With PBE0-D3(BJ)//ωB97X-D3(BJ), we obtain for the gas-phase dissociation Rh(Me-amd)(C2H4)2 → Rh(Me-amd)(C2H4) + C2H4 (Me-amd: N,N'-dimethylacetamidinato) (remark: not checked against measurements) a bond dissociation energy at 0 K of 1.63 eV.